{"formula": "Cd6S4TeSe", "sg": "C2", "xc": "HSE03", "remark": "doubtful: it includes the strain energy of another functional's geometry", "mixing enthalpy with respect to C2/c Cd3S2Se and C2/c Cd3S2Te [meV atom⁻¹]": 2.074}